Cu2Mg3S4 (copper magnesium sulfide) [No. 137]
functional: r2SCAN
volume: 19.8 Å³/atom

LiC6 (lithium carbide) [No. 191]
functional: r2SCAN
volume: 8.4 Å³/atom

Ba11SnO12 [Cm]
functional: PBEsol
volume: 20.4 Å³/atom

Ta7C3 [C2/m]
functional: r2SCAN
volume: 14.3 Å³/atom